[PBEsol on HSE06 geometries] β-Si3N4 (P63/m), C on N's site next to interstitial H, charge -1, spin 1/2, on the N site with 3 Si at a mean 1.74 Å, about Cs symmetry, nucleus: N with 3 Si at 1.71 to 1.74 Å, 1.74 Å from the atom with the most spin, mean of 2 alike, the higher in isotropic coupling's size of 2 such (remark: this charge is never the stable one): a_iso(¹⁴N) = 41.6 MHz, dipolar hyperfine coupling T of ¹⁴N (A∥ = A_iso + 2T) = 1.41 MHz, ¹⁴N NQCC = -1.99 MHz, net spin within the atom's Voronoi cell = 0.062 electrons